formula  symmetry  functional  theoretical electronic band gap [eV]
Ba4As2O  I4mm, No. 107  HSE06 hybrid DFT  1.23
K2HgIBr3  P2_1, No. 4  HSE06 hybrid DFT  3.39
K2OsTaO6  Imma, No. 74  r2SCAN+rVV10  0.99
Bi2ScGaO6  Pm  HSE06 hybrid DFT  3.44